monoclinic zirconium dioxide (space group P2_1/c), Ge_Zr–Nb_Zr, minimum-energy configuration at every charge state; HSE (remark: not checked against measurements); change in formation energy at a hydrostatic volume change of -1.5% (charge +1, Fermi level at the valence band top): -152 meV; change in formation energy at a hydrostatic volume change of +1.5% (charge +1, Fermi level at the valence band top): 127 meV; change in formation energy at -2% biaxial strain in the (001) plane (charge +1, Fermi level at the valence band top): -730 meV; change in formation energy at +2% biaxial strain in the (001) plane (charge +1, Fermi level at the valence band top): 482 meV; change in formation energy at -1% strain under uniaxial stress along [100] (charge +1, Fermi level at the valence band top): -100 meV; change in formation energy at +1% strain under uniaxial stress along [100] (charge +1, Fermi level at the valence band top): 102 meV
4H-silicon carbide (space group P6_3mc), P_C–Ti_Si, minimum-energy configuration at every charge state; HSE (remark: not checked against measurements); change in formation energy at a hydrostatic volume change of -1.5% (charge 0): 366 meV; change in formation energy at a hydrostatic volume change of +1.5% (charge 0): -358 meV; change in formation energy at -2% biaxial strain in the (001) plane (charge 0): 1144 meV; change in formation energy at +2% biaxial strain in the (001) plane (charge 0): -1101 meV; change in formation energy at -1% strain under uniaxial stress along [100] in the most favourable orientation (charge 0): 206 meV; change in formation energy at +1% strain under uniaxial stress along [100] in the most favourable orientation (charge 0): -237 meV